Calculated properties

We ran PBE on a Sn₂CSi(11-20) slab (space group P3m1, no. 156) (3.9 Å thick) and found that its electron affinity χ is 4.1 eV.